SnV2O7 [#4]
functional: DFT (r2SCAN)
formation enthalpy: -2.28 eV atom⁻¹

NaHgCl3 [#62]
functional: r2SCAN+rVV10
formation enthalpy: -1.32 eV atom⁻¹

Ti3TaAl2 [#187]
functional: DFT (r2SCAN)
formation enthalpy: -0.29 eV atom⁻¹

Ni5Pt4 [#139]
functional: DFT (r2SCAN)
formation enthalpy: -0.10 eV atom⁻¹